Calculated properties

Sc5HfN5 (C2/m) by r²SCAN -> formation enthalpy -2.0 eV atom⁻¹
rhombohedral Hf4C3N (R-3m, No. 166) by PBEsol -> formation enthalpy -1.3 eV atom⁻¹
Cs3Y3HgCd2Se9 (Cmcm) by r²SCAN+rVV10 -> formation enthalpy -1.6 eV atom⁻¹
cubic ordered Ga0.25Al0.75As (P-43m, No. 215) by HSE06 -> formation enthalpy -0.6 eV atom⁻¹